PBEsol gives a cluster of 3 silver atoms on a silanized, (101)-oriented α-cristobalite SiO2 substrate with 2.4 trimethylsilyloxy and 2.4 OH groups per square nanometre (non-reacted adsorption configuration) (remark: the same calculation in r2SCAN+rVV10 missed its lab check; may include a change of the surface itself; an atom lies within the surface; the flat form isn't level) a total energy difference, heaped or upright configuration minus flat-lying configuration of -0.14 eV.

HSE06+D3(BJ)//r²SCAN+rVV10 predicts that a 4-atom Ru cluster on Si(111), with one CH3 on each top Si atom (unreacted with the surface) (remark: the same calculation in r2SCAN+rVV10 missed its lab check; may include a change of the surface itself; an atom lies within the surface; the lowest form lies wholly beneath the top layer; the two forms lie at unlike depths, so it's no preference of shape; the flat form isn't level) has a total energy difference, heaped or upright configuration minus flat-lying configuration of 12.79 eV.